First-principles data

crystal & symmetry & case & theory & volume [Å³/atom] \\
\hline
Sn3C & P3m1 & - & PBE & 24.3 \\
L12 Fe3Ni & - & ε_biax = -3.6% in the (111) plane & PBEsol & 9.9 \\